CsAgS (No. 129) by MACE-MPA-0 (machine-learned potential) → energy of formation -0.58 eV per atom
AlBAsSb (Pmm2) by SCAN → volume 20.7 Å³ per atom